First-principles data

Crystal	Space group	Theory	Result
Cs₂PdBrCl₃	Amm2, No. 38	r2SCAN+rVV10	hole effective mass along a 4.8 m₀; hole effective mass along b 24 m₀; m_h* along c 25 m₀
NbOCl₃	P4̄2₁m, No. 113	r2SCAN+rVV10	hole effective mass in the ab plane 8.0 m₀; m_h* along c 6.5 m₀
KPO₃NH₃	P2₁/c, No. 14	DFT (r2SCAN)	hole mass 11° off the a-axis 30 m₀
Sc₂GeO₅	C2/c, No. 15	DFT (r2SCAN)	m_h* (31° from c*) 1.4 m₀; hole mass 31° off the a-axis 4.3 m₀; hole effective mass along b 29 m₀
Bi₄V₂O₁₁	Cm, No. 8	DFT (r2SCAN)	hole effective mass along b 1.4 m₀; m_h* (16° from c*) 4.3 m₀; hole mass 16° off the a-axis 9.4 m₀
Sr₂ScSbO₆	P2₁/c, No. 14	DFT (r2SCAN)	hole effective mass along b 2.3 m₀; hole mass 4° off the a-axis 2.3 m₀; m_h* (4° from c*) 3.1 m₀
Rb₃GdV₂O₈	P3̄m1, No. 164	DFT (r2SCAN)	hole effective mass in the ab plane 6.1 m₀; m_h* along c 4.3 m₀
LiBaTmTe₃	Cmcm, No. 63	r2SCAN+rVV10	m_h* along c 0.27 m₀; hole effective mass along a 0.80 m₀; hole effective mass along b 1.1 m₀
C₅H₁₀	P2₁/c, No. 14	r2SCAN+rVV10	effective hole mass along the ab-plane normal 2.6 m₀; hole effective mass along b 3.4 m₀; hole effective mass along a 6.7 m₀
Pb₂UTeO₈	P2₁/c, No. 14	DFT (r2SCAN)	hole mass along an axis tilted 5° from [101̄] 0.95 m₀; hole mass along an axis tilted 13° from [101] 2.2 m₀; hole effective mass along b 2.4 m₀
Sb₂Se₃	P2₁/c, No. 14	r2SCAN+rVV10	hole mass 27° off the a-axis 0.32 m₀; hole effective mass along b 1.1 m₀; hole mass along an axis tilted 26° from [101] 1.5 m₀
Li₂Ge₄O₉	Pca2₁, No. 29	DFT (r2SCAN)	hole effective mass along b 1.8 m₀; m_h* along c 4.2 m₀; hole effective mass along a 9.1 m₀
VNCl₄	P1̄, No. 2	r2SCAN+U+rVV10	hole mass along an axis tilted 18° from [111̄] 1.7 m₀; hole mass along an axis tilted 9° from [011] 2.2 m₀; hole mass along an axis tilted 19° from [101] 6.0 m₀
Ac2HfO2N2	I4/mmm	DFT (r2SCAN)	hole effective mass in the ab plane 0.31 m₀; m_h* along c 31 m₀
YO	Pmmn, No. 59	DFT (r2SCAN)	m_h* along c 0.68 m₀; hole effective mass along a 5.1 m₀; hole effective mass along b 11 m₀
CsHg2VCl8	P-1	r2SCAN+rVV10	hole mass along an axis tilted 12° from [110] 17 m₀; hole mass along an axis tilted 11° from [11̄0] 19 m₀